r2SCAN predicts that the Na_C defect in beta-SiC (q = +3, with off-site relaxation of the sodium atom) has a Na displacement from the ideal lattice site of 1.00 Å.
r2SCAN gives the Na_In defect in indium phosphide (InP) (net charge -2 e) a Na displacement from the ideal lattice site of 0.00 Å.
r2SCAN gives the Na_Ga defect in gallium phosphide (GaP) (net charge -2 e) a Na displacement from the ideal lattice site of 0.00 Å.